Simulation summary

| compound | space group | case | method | result |
|---|---|---|---|---|
| Au<sub>2</sub>GaLaO<sub>4</sub> | C2/m | - | hybrid DFT (HSE06) | density ρ 8.846 g/cm3; mean distance to the closest neighbouring atom 2.024 angstrom; cell parameter a 12.11 angstrom; lattice constant b 3.471 angstrom; c 6.017 angstrom; cell angle beta (conventional cell) 98.24 ° |
| Al4GaSb5 | I-4 | - | DFT (r2SCAN) | density ρ 4.437 g/cm3; mean distance to the closest neighbouring atom 2.669 angstrom; cell parameter a 9.763 angstrom; c 6.175 angstrom; average of the 4 shortest interatomic distances from the Sb site 2.674 angstrom |
| L12 Fe3Ga | Pm-3m | +2% uniaxial strain along [110] | DFT (r2SCAN) | density ρ 8.127 g/cm3; mean distance to the closest neighbouring atom 2.562 angstrom; shortest Fe–neighbor distance in the first coordination shell 2.562 angstrom; longest Fe–neighbour distance in the first coordination sphere 2.626 angstrom; average transverse strain -0.759 % |
| PbVF6 | R-3 | - | DFT (PBEsol) | density ρ 4.709 g/cm3; mean distance to the closest neighbouring atom 1.920 angstrom; cell parameter a 5.525 angstrom; c 14.89 angstrom; average of the 6 shortest interatomic distances from the V site 1.844 angstrom |
| AsS<sub>3</sub>Sn | C2/m | - | r2SCAN+rVV10 | density ρ 3.950 g/cm3; mean distance to the closest neighbouring atom 2.433 angstrom; cell parameter a 13.98 angstrom; lattice constant b 3.707 angstrom; c 9.642 angstrom; cell angle beta (conventional cell) 102.8 ° |
| CdNZr<sub>3</sub> | Cmcm | - | DFT (r2SCAN) | density ρ 7.240 g/cm3; mean distance to the closest neighbouring atom 2.415 angstrom; cell parameter a 3.352 angstrom; lattice constant b 11.94 angstrom; c 9.168 angstrom; average of the 6 shortest interatomic distances from the N site 2.274 angstrom |
| GeHgTe | C2/m | at 1.5 gigapascals | DFT (PBEsol) | density ρ 8.152 g/cm3; mean distance to the closest neighbouring atom 2.806 angstrom |
| MnFePt3Ni3 | C2/m | - | DFT (PBEsol) | density ρ 14.23 g/cm3; mean distance to the closest neighbouring atom 2.606 angstrom; cell parameter a 7.268 angstrom; lattice constant b 7.492 angstrom; c 5.212 angstrom; cell angle beta (conventional cell) 134.2 ° |
| AlBa<sub>2</sub>PSi | P2<sub>1</sub>/m | - | DFT (r2SCAN) | density ρ 3.670 g/cm3; mean distance to the closest neighbouring atom 2.669 angstrom; cell parameter a 7.926 angstrom; lattice constant b 4.353 angstrom; c 9.912 angstrom; cell angle beta (conventional cell) 107.3 ° |
| B<sub>2</sub>InSb<sub>3</sub> | Imm2 | - | DFT (r2SCAN) | density ρ 6.077 g/cm3; mean distance to the closest neighbouring atom 2.378 angstrom; cell parameter a 3.948 angstrom; lattice constant b 12.02 angstrom; c 5.781 angstrom; average of the 4 shortest interatomic distances from the B site 2.332 angstrom |
| ordered AgSn<sub>0.5</sub>Si<sub>0.5</sub>Te<sub>2</sub> | P1 | - | DFT (PBEsol) | density ρ 6.069 g/cm3; mean distance to the closest neighbouring atom 2.626 angstrom; cell parameter a 6.867 angstrom; lattice constant b 7.032 angstrom; c 9.907 angstrom |
| Fe4Ag3Pt2 | Imm2 | - | DFT (PBEsol) | density ρ 12.25 g/cm3; mean distance to the closest neighbouring atom 2.548 angstrom; cell parameter a 3.860 angstrom; lattice constant b 8.096 angstrom; c 8.127 angstrom; average of the 12 shortest interatomic distances from the Ag site 2.760 angstrom |